Simulation summary

According to GGA-PBEsol, TiNi3SiGe (space group P-6m2) has an electronic density of states near the Fermi level (within about 0.2 eV) of 0.712 states/eV per atom.
According to r²SCAN, Ga5NAs2Sb2 (space group R3m) has an electronic density of states near the Fermi level (within about 0.2 eV) of 0.116 states/eV per atom.